Calculated properties

Formula & Space group & Functional & Mean interband ε2 from 800 to 2500 nm \\
\hline
Y$_{3}$Mn$_{2}$N$_{6}$ & I4/mmm & r²SCAN & 6.3 \\
Zr$_{2}$Au$_{2}$In & P4/mbm & r²SCAN & 35 \\
MnNi$_{2}$Rh & I$\bar{4}$m2 & r²SCAN & 60 \\
ZrAlSb$_{2}$ & Amm2 & r²SCAN & 23 \\
ThTc$_{2}$Si$_{2}$ & I4/mmm & r²SCAN & 28 \\
La$_{2}$Ni$_{3}$PtP$_{4}$ & P$\bar{4}$m2 & r²SCAN & 29 \\
Ba$_{2}$IrSbN & P4/mmm & r2SCAN+rVV10 & 12 \\
V$_{5}$Cr$_{4}$Ni & P4/mmm & r²SCAN & 33 \\
Pd$_{6}$Ga$_{2}$Al & P4$_{2}$/mnm & r²SCAN & 40 \\
Th$_{2}$GeSe & R$\bar{3}$m & r2SCAN+rVV10 & 8.2 \\
Nb$_{2}$VRh$_{9}$ & P4/mmm & r²SCAN & 50 \\
Ba$_{2}$Pd$_{3}$As & Pmm2 & r²SCAN & 19 \\
EuZnSi & P6$_{3}$/mmc & r²SCAN & 14 \\
HfTiSi4 & Amm2 & r²SCAN & 33 \\
NbBS & P$\bar{3}$m1 & r2SCAN+rVV10 & 19 \\
Y3Ru2Si4 & C2/m & r²SCAN & 31 \\
YCo$_{3}$Sn$_{2}$ & P6/mmm & r²SCAN & 36 \\
Zr$_{3}$Bi$_{2}$Sb & Cmcm & r2SCAN+rVV10 & 27 \\
AuZnSn2 & R3m & r²SCAN & 35 \\
Li3Ba2HgSb4 & P-4m2 & r2SCAN+rVV10 & 3.7 \\
BaAg$_{2}$Ge$_{2}$ & I4/mmm & r²SCAN & 12 \\
MgAg2ZnAl & P3m1 & r²SCAN & 13 \\
HfTi$_{5}$Mn$_{4}$ & P4/mmm & r²SCAN & 40 \\
CaYPd$_{2}$P$_{2}$ & P$\bar{3}$m1 & r²SCAN & 12 \\